Simulation summary

When Cu on Al's site in InAl3As4 [P-43m] (an ordered alloy) is calculated with r2SCAN meta-GGA (remark: this charge state isn't settled), the minimum Cu–As interatomic distance in charge state 0 is 2.40 angstrom and the off-center displacement of Cu (charge state 0) is 0.03 angstrom.